FeTaSe4 (Cm) by r²SCAN+rVV10 => E_form -0.54 eV atom⁻¹
CdMg2Zn2O5 (Cm) by SevenNet-0 (machine-learned potential) => E_form -1.84 eV atom⁻¹